DFT results

## amorphous Hf88Al12 oxynitride with 50% N
r2SCAN+rVV10 results
remark: a learned potential made the glass
density: 9.49 g/cm³

## ZrO2-SiO2-TiO2-HfO2 glass (molar ratio 33:31:19:17)
r2SCAN+rVV10 results
remark: a learned potential made the glass
density: 4.86 g/cm³

## ZrO2-MgO-TiO2 glass (molar ratio 47:30:23)
r2SCAN+rVV10 results
remark: a learned potential made the glass
density: 4.528 g/cm³
Young's modulus: 127.844 GPa
mean coordination of the cations: 5.791
mean bond length: 2.067 Å
formation energy: -3.409 eV/atom

## N25Ta75 glass
DFT-r2SCAN results
remark: a learned potential made the glass
density: 15.075 g/cm³
mean coordination: 10.983
mean bond length: 2.805 Å
formation energy: -0.443 eV/atom

## SiO2-MgO-Sc2O3 glass (molar ratio 61.9:27.6:10.5)
a learned potential results
density: 2.680 g/cm³
number density: 75.409 atoms/nm³
mean coordination of the cations: 4.496

## Se67Si18Ga9Ge6 glass
r2SCAN+rVV10 results
remark: a learned potential made the glass
density: 3.804 g/cm³
Young's modulus: 17.550 GPa
mean coordination: 2.747
mean bond length: 2.342 Å
formation energy: -0.381 eV/atom

## In2O3-Al2O3 glass (molar ratio 95:5)
r2SCAN+rVV10 results
remark: a learned potential made the glass
density: 6.73 g/cm³

## ZnO-SnO2-Ga2O3 glass (molar ratio 55.2:40.6:4.2)
r2SCAN+rVV10 results
remark: a learned potential made the glass
density: 6.115 g/cm³
Young's modulus: 112.061 GPa
mean coordination of the cations: 5.048
mean bond length: 2.026 Å
formation energy: -1.696 eV/atom

## amorphous Ge20Se71S9
r2SCAN+rVV10 results
remark: a learned potential made the glass
density: 4.004 g/cm³
Young's modulus: 12.555 GPa
mean coordination: 2.400
mean bond length: 2.351 Å
formation energy: -0.104 eV/atom

## Si0.6Y0.4O0.94N0.57 glass
a learned potential results
density: 3.863 g/cm³
number density: 77.446 atoms/nm³
mean coordination of the cations: 5.041

## SiO2-P2O5 glass (molar ratio 87:13)
r2SCAN+rVV10 results
remark: a learned potential made the glass
density: 2.361 g/cm³
Young's modulus: 63.271 GPa
mean coordination of the cations: 4.031
mean bond length: 1.603 Å
formation energy: -2.782 eV/atom

## amorphous Si52B28Ge12Sr8 oxide
r2SCAN+rVV10 results
remark: a learned potential made the glass
density: 2.57 g/cm³

## Al2O3-SiO2-La2O3 glass (molar ratio 57.3:29.1:13.7)
r2SCAN+rVV10 results
remark: a learned potential made the glass
density: 3.68 g/cm³

## Ga30S70 glass
r2SCAN+rVV10 results
remark: a learned potential made the glass
density: 2.93 g/cm³

## Ti62N26Zn12 glass
DFT-r2SCAN results
remark: a learned potential made the glass; some cells are partly ordered
density: 5.07 g/cm³

## amorphous In54Sn32Ga14 oxide
r2SCAN+rVV10 results
remark: a learned potential made the glass
density: 6.63 g/cm³